First-principles data

B20 MnSi (P213), (001) surface, 8.9 Å film
functional: LDA
electron work function: 4.57 eV